DFT results

Pt3Fe2Mo (#123), (101)-oriented surface, 10.5 Å film by r2SCAN -> electron work function 4.66 eV
LaTiAlGe2 (I-4m2), (100) surface, 8.1 Å film by r2SCAN -> electron work function 3.83 eV